First-principles data

formula & symmetry & case & functional & remark & result \\
\hline
amorphous Al2O3 with 7.2 OH per nm² & - & MoCl5 adsorbed on a full inhibitor layer of butyl(dimethylamino)dimethylsilane (bound by SiMe2(nBu)(NMe2) + H* → SiC6H15* + C2H7N; 2.7 per nm²), 1.11 nm² cell & transition-state theory on HSE06-D3(BJ)//r²SCAN+rVV10 & not checked against measurements; one patch of a glass that a learned potential made; the slab has a lower form; with estimated vibrations & Arrhenius activation energy of molecular desorption (400 °C) 0.57 eV; log10 of the rate constant of molecular desorption in s⁻¹ (250 °C) 11.0; log10 of the rate constant of molecular desorption in s⁻¹ (400 °C) 12.3; log10 of the rate constant of molecular desorption in s⁻¹ (550 °C) 13.0 \\
reaction TaBr5(g) + Si2Cl6(g) + 11/2 H2(g) → TaSi2(s) + 5 HBr(g) + 6 HCl(g) & - & - & rev-vdW-DF2 & this method missed its lab check, putting depositions too far uphill & electronic reaction energy 6.88 eV; reaction free energy with each gas at 1 bar (200 °C) 4.27 eV; reaction free energy with each gas at 1 bar (300 °C) 3.75 eV; reaction free energy with each gas at 1 bar (400 °C) 3.24 eV \\
Si32P4O74 supercell representing PSG with Si/P = 8 & - & one Ar atom, at the transition state in one cell's bottleneck window, ringed by 7 silicon, 2 phosphorus and 9 oxygen atoms, centered 1.83 Å from the nearest atom of the unperturbed matrix, closest approach 2.58 Å between argon and oxygen & r²SCAN+rVV10 & the glass is a bond-switching model & harmonic wavenumber of the guest with the glass held still (highest mode) 260 cm-1; harmonic wavenumber of the guest with the glass held still (2nd highest mode) 150 cm-1 \\
HfZrO4 & Pc & W on Hf's site, net spin 1 μB at charge +1 and 2 μB at charge 0 & HSE06 & the host also self-traps holes; such energies were too low in their lab check & vertical emission energy if radiative (hole capture at charge 0) 2.51 eV; vertical photoionization energy (hole release from charge +1) 4.39 eV \\